Calculated properties

Task: estimate the r2SCAN with HSE06 band edges result for interstitial Li in Be2PN3 (Cmc21) (remark: further charges may be stable).
Answer: ZPL energy for hole capture by the 0 charge state 5.20 eV, Franck–Condon shift for hole capture at charge 0 2.15 eV, average phonon energy ⟨ħω⟩ for hole trapping at a defect of charge 0 72 meV, lower bound to the Huang-Rhys S factor for hole capture at a centre in charge state 0 29.9, classical barrier ΔEb for non-radiative hole capture in the 0 charge state 1.08 eV and free-to-bound emission peak (radiative hole capture, initial q = 0) 3.05 eV

Task: estimate the r2SCAN with HSE06 band edges result for an O interstitial (O(i)) in cuprite-type Ag2O.
Answer: ZPL energy for electron capture by the +1 charge state 0.78 eV, structural relaxation energy after a defect of charge +1 captures an electron 0.38 eV, average phonon energy for electron capture in charge state +1 26 meV, classical nonradiative multiphonon (NMP) barrier for electron capture in charge state +1 0.11 eV, emission peak energy for radiative electron capture in charge state +1 0.41 eV and emission bandwidth at 300 K for electron capture by a center of charge +1 0.34 eV

Q: What does r2SCAN+rVV10 with HSE06 band edges give for substitutional Sb on the Mo site (Sb(Mo)) in MoO3-II (P21/m)?
A: The ZPL energy for hole capture by the -1 charge state is 2.06 eV, the Franck–Condon shift for hole capture at charge -1 is 0.92 eV, the average phonon energy ⟨ħω⟩ for hole trapping at a defect of charge -1 is 65 meV, the lower bound to the Huang-Rhys S factor for hole capture at a centre in charge state -1 is 14.2, the classical barrier ΔEb for non-radiative hole capture in the -1 charge state is 0.36 eV and the free-to-bound emission peak (radiative hole capture, initial q = -1) is 1.15 eV.

Task: estimate the r2SCAN with HSE06 band edges result for a Se-on-Al antisite (Se(Al)) in Al2GeSe (I-42d) (remark: further charges may be stable).
Answer: ZPL energy for electron capture by the 0 charge state 0.96 eV, structural relaxation energy after a defect of charge 0 captures an electron 0.18 eV, average phonon energy for electron capture in charge state 0 29 meV, lower bound on the Huang–Rhys factor S for electron capture in charge state 0 6.2, classical nonradiative multiphonon (NMP) barrier for electron capture in charge state 0 0.85 eV and emission peak energy for radiative electron capture in charge state 0 0.78 eV